DFT results

| Crystal | System | Functional | Remark | ²⁷Al C_Q [MHz] | Voronoi atomic spin population ρ [electrons] |
|---|---|---|---|---|---|
| sapphire (aluminum oxide) | O_{i}-Si_{Al}, charge 0, spin 1/2, about C1 symmetry, nucleus: Al with 7 O at 1.87 to 2.15 Å, 1.87 Å from the atom with the most spin | PBEsol on HSE06 geometries | this charge is never the stable one | 2.15 | -0.004 |
| aluminum nitride | V_{Al}-Sc_{Al}, charge -2, spin 1/2, about C1 symmetry, nucleus: Al with 4 N at 1.87 to 1.90 Å, 1.87 Å from the atom with the most spin, the lower in isotropic coupling's size of 2 such | r2SCAN on HSE06 geometries | - | 3.83 | -0.003 |